First-principles data

At the r2SCAN molecular dynamics level, the recoil ejection of Hf from the surface of reconstructed bare monoclinic HfO2(001) with O then replaced by S at 2.8 per nm² (outward normal kick, Hf site with 4 Hf-O and 2 Hf-S bonds to the surface, 1.16 Å down from the uppermost atom, 1.06 nm² surface cell at 0 K) (remark: not checked against measurements; may be off, as the trajectory didn't conserve energy well; it passes close to another atom) shows a threshold recoil energy for ejection of Hf as HfOS of 16.4 eV.